r²SCAN run on reduced-density amorphous InGaZnO4 (ρ = 5.53 g cm⁻³), O atom (bonded to 1 In, 1 Ga and 1 Zn; 2.83 Å from the defect) (the higher in coupling of 2 such) at an O vacancy holding two H (charge 0; as two H on metals; the missing O was bonded to 3 In and 1 Ga; nearest metals Ga at 1.9 Å, In at 2.3 Å, In at 2.4 Å, In at 2.8 Å and In at 3.6 Å) (remark: such values missed their lab check; a learned potential made the glass; includes a lasting rearrangement of the glass; the sign means little, as η is near 1) finished: ¹⁷O quadrupolar coupling constant C_Q = 4.04 MHz, electric-field-gradient (EFG) asymmetry η = 0.96